DFT results

[DFT (r2SCAN)] Eu(SCN)2 in C2/c, No. 15: total magnetic moment per atom = 1.00 μB per atom
[DFT (r2SCAN)] BaLu2O4 in Pnma, No. 62: crystal density = 8.82 g/cm^3, E_compound − E_competing phases = -1 meV/atom, cohesive energy of the solid = 6.73 eV atom⁻¹
[DFT (r2SCAN)] Ba2Ir3In in R-3m: formation energy from the elements = -0.19 eV atom⁻¹
[r2SCAN+U] LaMnO4 in I41/amd, No. 141: maximum local magnetic moment = 1.53 Bohr magnetons, μ_0M_s = 0.00 T, energy by which FM order is favored over the best competing order = -4 meV per magnetic atom
[r2SCAN+rVV10] CuCrZrSe4 in Cm, No. 8: calculated electronic band gap = 0.43 eV
[DFT (r2SCAN)] NaNH2 in I-4: bulk modulus B0 = 15 GPa
[hybrid DFT (HSE06)] CuCN in P63mc, No. 186: calculated electronic band gap = 2.50 eV
[DFT-PBE] HoOCl in P4/nmm, No. 129 (remark: 4f levels left out): calculated lowest direct bandgap = 5.13 eV
[DFT (r2SCAN)] ZrGeO4 in I41/amd: rigidity modulus = 89 GPa, E = 235 GPa
[DFT (r2SCAN)] HfIr2Be2 in I4/mmm, No. 139: formation energy from the elements = -0.70 eV atom⁻¹
[DFT (r2SCAN)] GdCl3 in R-3c, No. 167: total magnetic moment per atom = 0.00 μB per atom; vs observed: GdCl3 (P63/m): saturation moment per atom = 1.75 μB
[hybrid DFT (HSE06)] ZnGeN2 in Pmc21, No. 26: E_compound − E_competing phases = 27 meV/atom